Calculated properties

ZnTa₂O₆ (space group P3̄1m) / r2SCAN / magnetic moment: 0.00 μB/atom
ScZrV2Si2 (space group P4mm) / r2SCAN (remark: the magnetic order is undecided) / magnetic moment: 0.00 μB/atom
EuNi₂Ga₃ (space group Cmcm) / r2SCAN / magnetic moment: 0.00 μB/atom
HgSO4 (space group I41/amd) / r2SCAN+rVV10 / magnetic moment: 0.00 μB/atom
AcSBr (space group P6₃mc) / r2SCAN / magnetic moment: 0.00 μB/atom
Ti₁₀Al₃Ge₃ (space group P6̄2m) / r2SCAN / magnetic moment: 0.00 μB/atom
CsTaB₆O₁₂ (space group R3̄) / r2SCAN+rVV10 / magnetic moment: 0.00 μB/atom
cuprostibite (Cu₂Sb) / r2SCAN / magnetic moment: 0.00 μB/atom